{"compound": "Si₃C", "system": "thin film exposing the (112̄0) face, ~8 Å thick", "method": "r2SCAN", "electronic DOS in a window of about ±0.2 eV centered on the Fermi energy [states/eV per atom]": 0.262}
{"compound": "B20 MnSi", "system": "(0 0 1) facet, film thickness 9.0 Å", "method": "LDA", "electronic DOS in a window of about ±0.2 eV centered on the Fermi energy [states/eV per atom]": 0.597, "spin polarisation of the electronic states near the Fermi level [%]": -23.61, "largest local spin magnetic moment μ_spin [μB]": 3.118}